Computed values

formula & space group & system & method & remark & energy change ΔE on forming the pair from isolated defects [eV] \\
\hline
Pd3Nb6S16Br2 & P1 & middle pair & PET-OMat-S (machine-learned potential) & doubtful: it includes the strain energy of another functional's geometry & -0.105 \\
Pt3BSi8P6 & P1 & dopants close together & r²SCAN+rVV10 & doubtful & 0.041 \\